ωB97X-D3(BJ) run on gaseous SbH2(NEtMe), name: (ethylmethylamido)dihydridoantimony finished: shortest Sb–H bond length (central atom to ligand) = 1.706 Å, maximum Sb–H distance (central atom to ligand) = 1.721 Å, r(Sb-N) = 2.017 Å, H–Sb–H interatomic angle = 91 °, smallest ∠(H–Sb–N) = 94 °, widest H–Sb–N angle = 98 °